Simulation summary

Sn2SiC3 (Imm2); r2SCAN meta-GGA (remark: doubtful); CBM effective mass: 0.30 m0
Li2NaTa3O9 (P-3m1); r2SCAN+D3(BJ)-ATM; CBM effective mass: 0.46 m0
Al3GaGeO8 (Cm); r2SCAN meta-GGA; CBM effective mass: 0.38 m0
Sr2CdO3 (Immm); HSE06 hybrid DFT; CBM effective mass: 0.39 m0
Hg2Ge2P3Sb (C2); HSEsol; CBM effective mass: 0.04 m0
AgTlTe (Cmcm); r2SCAN meta-GGA; CBM effective mass: 0.12 m0
Mg2SiTeSe3 (Cm); HLE16; CBM effective mass: 1.21 m0
HgInF5 (Cmcm); MGGAC; CBM effective mass: 0.46 m0
Cs2RbKCl2F2 (P2/m); PBEsol+D3(BJ); CBM effective mass: 0.44 m0
LaYV2O8 (I-4); optB86b-vdW; CBM effective mass: 2.13 m0
MgAg2SiS4 (I-4); AM05; CBM effective mass: 0.23 m0
As4O2Se3S (P1); PBEsol+D3(BJ) (remark: doubtful: this method may have relaxed the cell to another structure than the given one); CBM effective mass: 0.15 m0
Al2AsSb (Pmn21); DFT (PBEsol); CBM effective mass: 0.22 m0
InB3N4 (P-4m2); HSE06 hybrid DFT (remark: doubtful); CBM effective mass: 0.75 m0
HgPb3STe3 (R3m); HISS; CBM effective mass: 0.44 m0
SrAl2C2 (P-3m1); r2SCAN meta-GGA; CBM effective mass: 0.36 m0